LAK on r2SCAN geometries gives a Ga atom (bonded to 4 O at 1.84 to 1.90 Å) in amorphous InGaZnO₄ with a low mass density of 4.75 g cm⁻³ (sample 2, generated by quenching, no defect introduced) (remark: such values missed their lab check; a learned potential made the glass) a C_Q (e²qQ/h) of ⁷¹Ga of 14.9 MHz.